DFT results

## gas-phase ligand exchange between Pt(CH2CHCH2)2 and SiCl(CH3)3 to form Pt(CH2CHCH2)Cl and Si(CH2CHCH2)(CH3)3
PBE0-D3(BJ)//ωB97X-D3(BJ) results
remark: not checked against measurements
enthalpy of reaction at 298 K: 88.6 kJ/mol

## reaction Ru(C6H6)(chd)* → Ru(chd)* + C6H6* on Al-terminated RuAl(100) precovered with 16.1 H per nm², 1.61 nm² cell, chd: 1,3-cyclohexadiene
harmonic transition-state theory on r2SCAN+rVV10//rev-vdW-DF2 results
remark: the same calculation in rev-vdW-DF2 missed its lab check on clean surfaces' barriers; any barrier to entering the layer is left out; DFT didn't follow the whole path; may be too fast, as any rise to the separated fragments isn't counted
log₁₀ of the reaction probability per gas-surface collision at 300 °C, without blocking by the layer: 0.0

## HfZrO4 [Pc], Mn on Hf's site, polar orthorhombic phase, Hf and Zr in alternate (001) planes, charge +1, spin 2, about C1 symmetry, nucleus: Hf with 7 O at 2.02 to 2.35 Å, 3.32 Å from the atom with the most spin
DFT-HSE06 results
remark: hardly checked against measurements for such a metal; a state with opposed spins is lower; the ground state is unsure; the isotropic part lacks core polarization
¹⁷⁷Hf A-tensor eigenvalue of smallest magnitude: 2.32 MHz
principal component of A(¹⁷⁷Hf) with the second-largest magnitude: 2.48 MHz
¹⁷⁷Hf A-tensor eigenvalue of largest magnitude: 3.19 MHz

## an extra Ga atom in amorphous La2O3, charge +1, Fermi level at mid-gap, mean over cells' lowest sites
DFT-r2SCAN results
remark: not checked against measurements; a learned potential made the glass; the glass settled further in some cells; charge or spin leaves the guest in some cells
formation energy in the Ga-rich limit (bulk Ga reference): 0.00 eV
E_sol vs. isolated Ga atom: -2.84 eV